Computed values

According to ωB97M-V//ωB97X-D3(BJ), the gas-phase dissociative ionization e⁻ + BMe2(NCO) → BMe(NCO) + CH3⁺ + 2 e⁻ (remark: not checked against measurements) has a thermodynamic threshold (T = 0 K) of 14.18 eV.

According to ωB97M-V//ωB97X-D3(BJ), the gas-phase dissociative ionization e⁻ + AuMe(NH3) → Au(NH3) + CH3⁺ + 2 e⁻ (remark: not checked against measurements) has a thermodynamic threshold (T = 0 K) of 13.05 eV.

At the r²SCAN-D4//ωB97X-D3(BJ) level, dissociative ionization of gas-phase CF3O by electron impact to give COF2⁺ + F + 2e⁻ (parent molecule: trifluoromethoxy radical) (remark: not checked against measurements) shows a thermodynamic threshold (T = 0 K) of 13.86 eV.

According to r²SCAN-D4//ωB97X-D3(BJ), the gas-phase dissociative electron attachment e⁻ + YCl2(OMe) → YCl(OMe)⁻ + Cl (remark: not checked against measurements) has a thermodynamic threshold (T = 0 K) of 4.41 eV.

According to ωB97M-V//ωB97X-D3(BJ), the gas-phase DEA pathway of GaH3(NH3) with GaH3⁻ as the ionic fragment and NH3 as the neutral fragment (remark: not checked against measurements) has a thermodynamic threshold (T = 0 K) of 0.55 eV.

At the ωB97M-V//ωB97X-D3(BJ) level, the gas-phase dissociative ionization e⁻ + Cu(dmap) → Cu + dmap⁺ (rearranged) + 2 e⁻ (dmap: 1-dimethylamino-2-propoxo) (remark: not checked against measurements) shows a thermodynamic threshold (T = 0 K) of 7.89 eV.

At the r²SCAN-D4//ωB97X-D3(BJ) level, dissociative ionization of gas-phase RhI(CO)2 by electron impact to give Rh(CO)2⁺ + I + 2e⁻ (remark: not checked against measurements; a ground state's spin is unsure) shows a thermodynamic threshold (T = 0 K) of 10.76 eV.

At the B2GP-PLYP-D3(BJ)//ωB97X-D3(BJ) level, the polar dissociation of an isolated SiHBrI2 molecule to SiHBrI⁺ and I⁻ by electron impact (remark: not checked against measurements) shows a thermodynamic threshold (T = 0 K) of 7.53 eV.

At the B2GP-PLYP-D3(BJ)//ωB97X-D3(BJ) level, the dissociative attachment process e + BFI2 → F⁻ + BI2 in the gas phase (remark: not checked against measurements) shows a thermodynamic threshold (T = 0 K) of 3.48 eV.

According to r²SCAN-D4//ωB97X-D3(BJ), the gas-phase DEA pathway of BCl3(AsH3) with BCl3⁻ as the ionic fragment and AsH3 as the neutral fragment (remark: not checked against measurements) has a thermodynamic threshold (T = 0 K) of -0.72 eV.

At the r²SCAN-D4//ωB97X-D3(BJ) level, the gas-phase dissociative ionization e⁻ + CH2FCHF → CH2F⁺ + CHF + 2 e⁻ (parent molecule: 1,2-difluoroethyl radical) (remark: not checked against measurements) shows a thermodynamic threshold (T = 0 K) of 13.12 eV.

According to B2GP-PLYP-D3(BJ)//ωB97X-D3(BJ), the gas-phase dissociative ionization e⁻ + Hdmamp → CH3C(CH2)(CH3)OH⁺ (rearranged) + NMe2 + 2 e⁻ (parent molecule: 1-dimethylamino-2-methyl-2-propanol) (remark: this method's mean absolute error is over its lab check's limit) has a thermodynamic threshold (T = 0 K) of 9.12 eV.